Simulation summary

We ran HISS on manganese rhenium cadmium germanide (MnRe5Cd2Ge4) (Cmmm, orthorhombic) (remark: not the ground state) and found that its volume is 17.8 Å³ per atom.

When RuGeSi (P4/nmm, tetragonal) is calculated with PET-MAD-S 1.6 (machine-learned potential), the volume is 15.1 Å³ per atom.

When Ca2La2Pd2CuAg (Cm) is calculated with HISS, the volume is 26.2 Å³ per atom.

When gold silver sulfide (AuAg2S2) (I4/mmm, tetragonal) is calculated with PBEsol, the volume is 19.8 Å³ per atom.

We ran r2SCAN on Y2Au2ZnHg2 (Cm) and found that its volume is 21.6 Å³ per atom.

We ran r2SCAN on VCrRh10 (Cm) and found that its volume is 13.4 Å³ per atom.

When Sc4C2SbP (Amm2) is calculated with PET-OMat-S (machine-learned potential), the volume is 17.0 Å³ per atom.

When ordered Mg0.4Cd0.6Te (I-4m2, tetragonal) is calculated with r2SCAN, the volume is 34.6 Å³ per atom.

We ran PET-OMat-S (machine-learned potential) on Sc3AgZn8 (P3m1) and found that its volume is 16.7 Å³ per atom.

We ran r2SCAN+rVV10 on tungsten telluride (WTe2) (P-6m2, hexagonal) and found that its volume is 26.2 Å³ per atom.

We ran SevenNet-0 (machine-learned potential) on Ni2CuIn2 (P3m1) and found that its volume is 16.1 Å³ per atom.

We ran PET-MAD-S 1.6 (machine-learned potential) on the Nb-Mo compound Nb5Mo (C2/m, monoclinic) and found that its volume is 17.8 Å³ per atom.